Simulation summary

WC gives Cs2MnS2 in Ibam (-1.5% uniaxial strain along [001]) a largest atomic spin magnetic moment of 4.269 μ_B. DFT (PBEsol) gives Na5Sr2Bi3 in I4/mmm a formation energy from the elements of -0.51 eV per atom. rigid-ion Morse (force field) gives Ba2SrTi3O9 in P4mm (remark: doubtful) an average volume per atom of 12.6 A^3/atom. DFT (PBE) gives Mn3AlC in Pm-3m a total magnetic moment per atom of 0.82 Bohr magnetons per atom. Measurements on it find a saturation moment per atom of 0.756 μB. r2SCAN meta-GGA predicts that ordered Sn0.125Si0.875 in Amm2 (biaxially strained by +1% in the (001) plane) has a longest Sn bond length in the first coordination shell of 2.544 angstrom and a (001) out-of-plane strain of -0.761 %. SevenNet-l3i5 (machine-learned potential) predicts that InAl2 in P-3m1 (remark: doubtful: it relaxed to a cell whose proportions differ from the given one's by over 8%; without LO-TO splitting) has a maximum zone-center phonon frequency (no LO-TO splitting) of 221 cm⁻¹. DFT (PBE) gives NaYbSe2 in R-3m (-2% [1-100] uniaxial strain) a lowest zone-center optical phonon frequency (negative if imaginary) of 102.2 cm⁻¹. revPBE+D3 gives Sr2CaO3 in P-3m1 (biaxially strained by -2.4% in the (0001) plane) a lowest zone-center optical phonon frequency (negative if imaginary) of 104.1 cm⁻¹.